Compound	Space group	Theory	Remark	Top optical phonon [cm⁻¹]
HfMoN2	P-3m1	LDA	without LO-TO splitting	595